Simulation summary

| Formula | Space group | Functional | Bulk modulus [GPa] |
|---|---|---|---|
| Sc2RuGaC | P4/mmm | r2SCAN meta-GGA | 140 |
| V7Se12 | #12 | r2SCAN+rVV10 | 48 |